Computed values

compound & method & remark & common logarithm of the desorption rate coefficient k_des in s⁻¹ at 200 °C & common logarithm of the desorption rate coefficient k_des in s⁻¹ at 300 °C & common logarithm of the desorption rate coefficient k_des in s⁻¹ at 400 °C \\
\hline
MoOF₄ adsorbed on the Mo(110) surface & detailed balance with unit sticking on r²SCAN+rVV10//rev-vdW-DF2 & the same calculation in rev-vdW-DF2 missed its lab check on binding energies & -26.3 & -18.7 & -13.3 \\